Computed values

crystal; symmetry; case; theory; remark; enthalpy of formation [eV per atom]
Sn4S4Se3Te; P3m1; -; r²SCAN+D3(BJ); -; -0.4
In3GaAs2Sb2; Pmm2; -; r2SCAN meta-GGA; -; -0.3
Hf4V2Ge5; Ibam; -; r²SCAN+rVV10; doubtful: it includes the strain energy of another functional's geometry; -0.7
Pb3Nb2O8; R-3m; -; MS2; -; -1.9
Bi2In2Sb2Se9; C2/m; -; DFT-LDA; doubtful: it includes the strain energy of another functional's geometry; -0.4
FrAg2CuSe2; C2/m; -; HSE06 hybrid DFT; -; -0.6
Sr2Pd2Al; Fdd2; -; DFT-LDA; doubtful: it includes the strain energy of another functional's geometry; -0.7
Zr2AlB; R-3m; -; HSE06 hybrid DFT; doubtful: it includes the strain energy of another functional's geometry; -0.4
Sn5S3Te2; Immm; -; PET-MAD-S 1.6 (machine-learned potential); -; -0.3
LiAl2B6; P6/mmm; -; r2SCAN meta-GGA; -; -0.2
Li2CaPbCl6; R3; -; r²SCAN+D3(BJ); doubtful: it includes the strain energy of another functional's geometry; -2.1
GeBiSbS4; -; two-dimensional structure; DFT-LDA; doubtful: it includes the strain energy of another functional's geometry; -0.3
W2TiSe6; P-6m2; -; MS1; doubtful: it includes the strain energy of another functional's geometry; -0.7
antiperovskite Sr3SnO; Pm-3m; -; HSE06 hybrid DFT; -; -1.6
Fe2V2O7; C2/c; -; HSE06 hybrid DFT; doubtful: it includes the strain energy of another functional's geometry; -2.1
B7N2P2As3; Cm; -; r²SCAN+rVV10; -; -0.2
HfNi4Li; F-43m; -; SevenNet-l3i5 (machine-learned potential); -; -0.4
Ni4Au3In3; P2/m; -; DFT (PBEsol); -; -0.1
CoNi3Pt4; I4/mmm; -; SevenNet-l3i5 (machine-learned potential); -; -0.1
Nb4CoNi3Si4; Pm; -; mBEEF; doubtful: it includes the strain energy of another functional's geometry; -0.7
PtCoAl; P63/mmc; -; RPA@PBEsol; doubtful: it includes the strain energy of another functional's geometry; -0.4
MnCo5Ga4; P4/mmm; -; optB86b-vdW; doubtful: it includes the strain energy of another functional's geometry; -0.3
FeCo8; I4/mmm; -; DFT (PBEsol); -; 0.0
Ti7Sb; I4/mmm; -; r2SCAN meta-GGA; -; -0.2